Computed values

Formula; Space group; Functional; Result; experiment
C₃H₆O₂; No. 62; r2SCAN+rVV10; "m_e* along a 1.6 m_e; electron effective mass along b 7.3 m_e; m_e*[001] 7.7 m_e"; -
PaUTi₂O₈; No. 1; r2SCAN+U; "m_e* at 11° from a 4.3 m_e; effective mass of electrons at an angle of 4° to the crystallographic b axis 13 m_e"; -
Cs6InAs3; P21/m; r2SCAN+rVV10; "effective electron mass at 19° to the [101] direction 0.27 m_e; effective electron mass at 10° to the [101̄] direction 0.30 m_e; electron effective mass along b 0.44 m_e"; -
Li₂ZnN₂H₂; No. 60; DFT-r2SCAN; "m_e*[001] 0.30 m_e; m_e* along a 0.33 m_e; electron effective mass along b 0.41 m_e"; -
Tl₂Pm₂US₆; No. 12; r2SCAN+rVV10; "m_e* at 11° from a 4.4 m_e; electron effective mass along b 5.3 m_e; m_e* (11° from c*) 10 m_e"; -
Tl₃La₃NpS₈; No. 166; r2SCAN+rVV10; m_e* in the ab plane 3.6 m_e; -
C₁₂H₁₃IN₂O₄; No. 4; r2SCAN+rVV10; m_e* along a 1.3 m_e; -
Ti2Pd2GaSb; I-42d; DFT-r2SCAN; "m_e* in the ab plane 1.1 m_e; m_e*[001] 1.3 m_e"; -
InGe₂NbO₈; No. 119; DFT-r2SCAN; "m_e* in the ab plane 1.6 m_e; m_e*[001] 2.1 m_e"; -
ordered Mg₀.₅Cd₀.₅Te₀.₅Se₀.₅; No. 9; r2SCAN+rVV10; "m_e* (3° from [001]) 0.18 m_e; conduction-band effective mass normal to that direction 0.17 m_e"; -
C26H28CdN4O8; P-1; r2SCAN+rVV10; "m_e* at 8° from a 11 m_e; m_e* (9° from c*) 43 m_e"; -
C₈H₁₇N₃O₅; No. 4; r2SCAN+rVV10; "effective electron mass at 7° to the [101] direction 5.2 m_e; electron effective mass along b 6.3 m_e; effective electron mass at 17° to the [101̄] direction 17 m_e"; -
C₅H₁₂ClGaO; No. 14; r2SCAN+rVV10; "m_e* at 13° from a 0.51 m_e; conduction-band effective mass normal to that direction 0.59 m_e"; -
Ra2Ca2Bi2S; I4/mmm; r2SCAN+rVV10; "m_e* in the ab plane 0.20 m_e; m_e*[001] 1.2 m_e"; -
K₄CuAgAs₂; No. 12; r2SCAN+rVV10; "m_e* (5° from [001]) 0.21 m_e; electron effective mass along b 0.74 m_e; effective electron mass at 5° to the a* axis 1.1 m_e"; -
Gd₃BiO₄I₄; No. 38; r2SCAN+rVV10; "m_e* along a 1.7 m_e; electron effective mass along b 10 m_e; m_e*[001] 39 m_e"; -
C₇H₇MnN₇O; No. 9; r2SCAN+rVV10; "m_e* (5° from c*) 4.7 m_e; m_e* at 5° from a 11 m_e; electron effective mass along b 17 m_e"; -
Ca₂Cr₂O₇; No. 12; r2SCAN+U; "effective electron mass at 4° to the [101] direction 4.8 m_e; electron effective mass along b 7.1 m_e; effective electron mass at 17° to the [101̄] direction 9.8 m_e"; -
C16H13F6N5O; P1; r2SCAN+rVV10; "effective mass of electrons at an angle of 15° to the crystallographic b axis 1.6 m_e; effective electron mass at 15° to the a* axis 2.2 m_e"; -
ZnO; I4/m; DFT-r2SCAN; "m_e* in the ab plane 0.27 m_e; m_e*[001] 0.28 m_e"; "ZnO (P63mc): electron mass 0.28 m_e (single crystal, in the basal plane, bare mass, magnetic field parallel to c, cyclotron resonance); ZnO (wurtzite, P63mc): electron mass 0.28 m_e (along c, 300 K)"
SrPb2(BO3)2; P-3; r2SCAN+rVV10; "m_e* in the ab plane 0.90 m_e; m_e*[001] 5.8 m_e"; -
BaYCuSe3; P21/m; r2SCAN+rVV10; "electron effective mass along b 0.29 m_e; m_e* along a 0.43 m_e; effective electron mass along c* 41 m_e"; -
C₈H₉CuF₈N₄Sb; No. 129; r2SCAN+rVV10; m_e* in the ab plane 47 m_e; -
SrAgVO₄; No. 11; DFT-r2SCAN; "electron effective mass along b 1.2 m_e; effective electron mass at 4° to the a* axis 1.5 m_e; m_e* (4° from [001]) 2.2 m_e"; -